Calculated properties

[r2SCAN+U] K1 Mg1 O12 Pb2 V3 Zn1 [Cc]: atomic volume = 14 A^3/atom
[r2SCAN] B2 Fe3 Ni3 [P21], (10-1) surface plane: WF = 4.7 eV
[r2SCAN] Li1 O3 Ti2 [P4/mmm] (remark: the magnetic order is undecided): largest local moment = 0.30 Bohr magnetons, magnetisation μ0M = 0.03 T, modulus of the electron spin polarization P(EF) = 36 %, lowest energy among non-FM spin configurations, referenced to FM = -4 meV per magnetic atom
[r2SCAN] cubic boron nitride: E_form = -1.3 eV/atom [experiment: formation enthalpy -266.8 kJ/mol (cubic (c-BN), 298 K, fluorine combustion calorimetry)]
[r2SCAN] KBa5Ru2H13O [P4/m]: atomic volume = 15 A^3/atom
[r2SCAN] LaAlTeO6 [P312]: net spin moment = 0.0 μB per atom
[r2SCAN] Al2 B2 O7 Sr1 [R-3c]: electronic dielectric constant = 2.36, frequency of the lowest-lying optic mode at the zone centre = 20 cm⁻¹, highest phonon frequency at Γ with the non-analytical term correction = 1406 cm⁻¹
[r2SCAN] B5 Nb5 Ni2 [Cmcm], (021) surface plane, non-spin-polarized: WF = 4.1 eV
[r2SCAN] Al3 Ca1 Cu1 Zn1 [P-6m2]: r2SCAN electron-phonon resistivity at 300 K in the lowest-resistivity direction = 10.11 micro-ohm cm, ratio of the largest to the smallest principal resistivity calculated with r2SCAN = 1.25, ρph(77 K) from Ziman's formula with r2SCAN = 1.71 micro-ohm cm, phonon-limited temperature coefficient of resistivity α (r2SCAN, 300 K) = 0.375 % per K, Drude transport lifetime τtr at T = 300 K = 15.2 fs, Drude plasma frequency calculated with r2SCAN = 5.25 eV
[r2SCAN+rVV10] Cd1 Cu1 Sb5 Si3 [P1]: bulk modulus B0 = 60 GPa
[r2SCAN] B2 Ho1 Rh3 [P6/mmm]: atomic volume = 13 A^3/atom
[HSE06] ScSbTe3 [C2/c]: calculated smallest direct gap = 1.09 eV
[r2SCAN] Be1 O5 Zn4 [I-4]: net spin moment = 0.0 μB per atom
[r2SCAN+rVV10] In10 Rb3 Sb7 [Cc]: atomic volume = 35 A^3/atom
[r2SCAN, for the best-conducting or the mean polarisation] Li3MgS8 [R-3], wavelength: 633, thickness: 10: lowest plasmon energy (best-conducting or mean polarization) = 1.46 eV
[r2SCAN] LiInTi2O6 [R32]: E_form = -2.7 eV/atom